DFT results

compound; space group; experiment; theory; remark; result
tetragonal ZnMn₂O₄ (zinc manganite); I4₁/amd; -; RPBE; -; highest zone-centre mode frequency (LO/TO splitting included) 655 cm^-1
AlN (aluminum nitride); -; zone-centre LO phonon = 890 cm⁻¹ (hexagonal, single crystal, A1, infrared spectroscopy); GGA-PBE; -; highest zone-centre mode frequency (LO/TO splitting included) 882 cm^-1
fluorite europium(II) fluoride; -; zone-centre LO phonon = 347 cm⁻¹ (fluorite, 298 K); vdW-DF2; the same as without the splitting, since it is a metal in vdW-DF2; highest zone-centre mode frequency (LO/TO splitting included) 268 cm^-1
olivine-type lithium nickel phosphate; -; -; HSEsol; -; highest zone-centre mode frequency (LO/TO splitting included) 1208 cm^-1
rock-salt europium sulfide; -; zone-centre LO phonon = 266 cm⁻¹ (300 K); DFT-LDA; the same as without the splitting, since it is a metal in LDA; highest zone-centre mode frequency (LO/TO splitting included) 236 cm^-1
γ-copper(I) iodide; F4̄3m; zone-centre LO phonon = 18.6 meV; r2SCAN+D4; -; "highest zone-centre mode frequency (LO/TO splitting included) 149 cm^-1; LO(Γ) frequency 149 cm^-1"
scheelite-type strontium tungstate; -; -; PBE+U; -; highest zone-centre mode frequency (LO/TO splitting included) 897 cm^-1
KCl (potassium chloride); -; zone-centre LO phonon = 212 cm⁻¹ (derived from TO frequency and measured dielectric constants, Lyddane-Sachs-Teller relation); HSEsol; -; "highest zone-centre mode frequency (LO/TO splitting included) 210 cm^-1; LO(Γ) frequency 210 cm^-1"
Ge (germanium); -; zone-centre LO phonon = 301 cm⁻¹ (300 K); PBE0; the same as without the splitting, since it has no polar mode; highest zone-centre mode frequency (LO/TO splitting included) 305 cm^-1
hübnerite (manganese tungstate); -; -; r²SCAN; with HSE06's ε∞; highest zone-centre mode frequency (LO/TO splitting included) 879 cm^-1
hexagonal CGeV₂; P6₃/mmc; -; rVV10; the same as without the splitting, since it is a metal in rVV10; highest zone-centre mode frequency (LO/TO splitting included) 656 cm^-1
hcp Mg; P63/mmc; -; r2SCAN-L; the same as without the splitting, since it has no polar mode; highest zone-centre mode frequency (LO/TO splitting included) 263 cm^-1
SrBi2Nb2O9; Cmc21; -; revPBE; -; highest zone-centre mode frequency (LO/TO splitting included) 831 cm^-1
layered lithium cobalt oxide; R3̄m; -; PBEsol, harmonic, on the crystal relaxed again in that; -; highest zone-centre mode frequency (LO/TO splitting included) 624 cm^-1
rock-salt lithium chloride; Fm3̄m; zone-centre LO phonon = 398 cm⁻¹ (NaCl type, infrared reflectivity oscillator fit); r2SCAN+D4; -; "highest zone-centre mode frequency (LO/TO splitting included) 405 cm^-1; LO(Γ) frequency 405 cm^-1"
cubic boron arsenide; -; zone-centre LO phonon = 714 cm⁻¹ (zinc blende, Raman scattering); GGA-PBE; -; "highest zone-centre mode frequency (LO/TO splitting included) 681 cm^-1; LO(Γ) frequency 681 cm^-1"